According to DFT (r2SCAN), Mg₃Mo₂O₁₁Se (space group P1̄) has a volume per atom of 12 Å3/atom.
According to r²SCAN+rVV10, NiSe2Cl (space group C2/m) has a volume per atom of 20 Å3/atom.
At the r²SCAN+rVV10 level, Au₂AcBr₈ (space group I422) shows a volume per atom of 31 Å3/atom.
According to r²SCAN+U, Cu₂Nd₂O₅ (space group Pbam) has a volume per atom of 12 Å3/atom.
According to DFT (r2SCAN), AlZr₂Si₂ (space group Immm) has a volume per atom of 17 Å3/atom.
At the DFT (r2SCAN) level, AlCo₂Mg₃La₂ (space group Cm) shows a volume per atom of 21 Å3/atom.
At the r²SCAN+rVV10 level, Rb3TeS2 (space group P-62m) shows a volume per atom of 38 Å3/atom.
According to DFT (r2SCAN), ordered ZrGe₀.₅Si₀.₅Se (space group P4̄m2) has a volume per atom of 19 Å3/atom.